At the ωB97M-V/C-PCM//B3LYP-D4 level, the aqueous cleavage of the Si-O bond of Si(OH)2F-OSiH3 (a cluster model of SiO2) by NH2OH (by its O) (3 further explicit waters, etchant at 1 mol/L, associative path) (remark: this method missed its lab check) shows a G_rel of the reactant complex (RC) at 25 °C, with the infinitely separated reactants set to zero of 24.1 kJ mol⁻¹, a Gibbs free energy change at 25 °C from the separated reactants to transition state 1 (Si-O bond-forming step) of 42.0 kJ mol⁻¹, a Gibbs energy change from the separated reactants to the first intermediate (adduct) at 25 °C of 22.4 kJ mol⁻¹, a relative Gibbs energy of TS2 (hydrogen transfer, 25 °C, separated reactants as zero) of 77.7 kJ mol⁻¹, a ΔG of the second intermediate vs. separated reactants (adduct, 25 °C) of 72.1 kJ mol⁻¹ and a Gibbs free energy change from the isolated reactants to transition state 3 (silicon–oxygen bond scission) at 25 °C of 77.1 kJ mol⁻¹.

According to LC-ωPBE-D3(BJ)/SMD//B3LYP-D4, Si–N bond cleavage in Si(CH3)(NH2)2-NHSiH3 (a cluster model of SiCN) by HF together with H3O⁺ in aqueous solution (3 extra explicit H2O, [preassociated etchant] = 1 M, associative mechanism) (remark: this method missed its lab check) has a G_rel of the reactant complex (RC) at 25 °C, with the infinitely separated reactants set to zero of -41.4 kJ mol⁻¹, a Gibbs free energy change at 25 °C from the separated reactants to transition state 1 (Si-F bond-forming step) of -28.2 kJ mol⁻¹, a Gibbs energy change from the separated reactants to the first intermediate (adduct) at 25 °C of -102.6 kJ mol⁻¹, a ΔG of the second intermediate vs. separated reactants (adduct, 25 °C) of -53.5 kJ mol⁻¹, a Gibbs free energy change for forming the third intermediate (adduct) from the isolated reactants at 25 °C of -85.4 kJ mol⁻¹ and a free energy of the product complex with respect to the isolated reactants at 25 °C of -139.7 kJ mol⁻¹.